Calculations on Bi2InO4Cl (space group P4/mmm) with r2SCAN yield an energy above the convex hull of 8 meV per atom, a cohesive energy of 3.97 eV/atom, a calculated density of 8.10 g/cc and a heat of formation with spin-orbit effects included of -1.409 eV/atom.